First-principles data

According to DFT (r2SCAN), Ca2TiIr4Si3 in P-4m2 has an atomic volume of 17 Å^3/atom. According to DFT (r2SCAN), Rb2O3H in #69 has an atomic volume of 17 Å^3/atom. According to r2SCAN+rVV10, C18H12CrN3O2 in #2 has an atomic volume of 10 Å^3/atom. At the DFT (r2SCAN) level, Al9Co2Ba in #191 shows an atomic volume of 18 Å^3/atom. According to DFT (r2SCAN), AgCu4Sr in #216 has an atomic volume of 16 Å^3/atom. At the DFT (r2SCAN) level, CsNaAu in I4/mmm shows an atomic volume of 38 Å^3/atom. At the DFT (r2SCAN) level, Rh13Al2 in P-1 shows an atomic volume of 14 Å^3/atom. According to r2SCAN+U, Am4Cr3MgO12 in #2 has an atomic volume of 11 Å^3/atom. At the DFT (r2SCAN) level, Sn2CoMg8 in #12 shows an atomic volume of 21 Å^3/atom. At the DFT (r2SCAN) level, SnGaRh3Ca in #187 shows an atomic volume of 18 Å^3/atom. According to DFT (r2SCAN), ordered Rb0.5K0.5Ti2P3O12 in #148 has an atomic volume of 13 Å^3/atom. At the r2SCAN+rVV10 level, PuCsBr6 in #166 shows an atomic volume of 36 Å^3/atom. According to DFT (r2SCAN), TaLa5N6 in #12 has an atomic volume of 16 Å^3/atom. At the DFT (r2SCAN) level, AlV15 in #221 shows an atomic volume of 14 Å^3/atom. At the DFT (r2SCAN) level, ordered Rb0.5K0.5LiS in #99 shows an atomic volume of 23 Å^3/atom. According to DFT (r2SCAN), MgScY3 in #12 has an atomic volume of 30 Å^3/atom.